The sulfur-manganese pair (S_N–Mn_Ga) in GaN (charge +1, spin 2, about Cs symmetry, nucleus: Ga with 4 N at 1.92 to 1.97 Å, 2.87 Å from the atom with the most spin, mean of 2 alike) was studied in PBEsol on HSE06 geometries (remark: the isotropic part lacks core polarization), where its Fermi contact term for ⁶⁹Ga equals 15.5 MHz and its anisotropic part (A∥ − a_iso)/2 of the ⁶⁹Ga hyperfine interaction equals 1.26 MHz.